Calculated properties

DFT-HSE06 predicts that a Si atom (bonded to 4 O at 1.60 to 1.67 Å; 2.3 Å from the defect's centre; 1.7 Å into the amorphous SiO2 from the interface) at interstitial H (charge +1; 1.4 Å into the amorphous SiO2 from the interface) in a stack of orthorhombic HfO2(100)/amorphous SiO2 stack (remark: one small model of the interface) has an IAO-derived net atomic charge q(Si) in the ground state of 1.82 e. transition-state theory on RPBE with r2SCAN+rVV10's prefactor gives one adsorbed Ge atom on an Mg(0001) substrate (remark: the same calculation in r2SCAN+rVV10 missed its lab check on barriers; only a scale, as the barrier is under 3 kT) a rate constant k_hop(100 °C) per path, easiest direction of 1.6e+11 s⁻¹, a rate constant k_hop(250 °C) per path, easiest direction of 3.5e+11 s⁻¹ and a rate constant k_hop(400 °C) per path, easiest direction of 5.5e+11 s⁻¹. binary-encounter-Bethe (BEB) theory on Hartree-Fock orbitals with an ωB97M-V threshold predicts that gaseous BMe2(tBu) (name: (tert-butyl)dimethylborane) (remark: not checked against measurements) has a total electron ionization cross section at 70 eV of 18.4 Å², a total electron ionization cross section at 100 eV of 17.9 Å², a total electron ionization cross section at 200 eV of 14.1 Å², a total electron ionization cross section at 500 eV of 8.23 Å² and a total electron ionization cross section at 1000 eV of 4.97 Å². DFT-r2SCAN predicts that an O atom (bonded to 3 Ga; 2.87 Å from the defect) at an O vacancy holding one H (charge -1; as H on metal; the missing O was bonded to 2 Ga and 2 Zn; nearest metals Zn at 1.6 Å, Ga at 1.8 Å, Ga at 2.1 Å, Zn at 2.2 Å and Ga at 3.2 Å) in a-Ga-Zn-O (cation ratio Ga:Zn = 5:1) (remark: such values missed their lab check; a learned potential made the glass; metals trap two of the electrons) has an oxygen-17 quadrupolar coupling C_Q of 5.75 MHz and a η (EFG) of 0.17.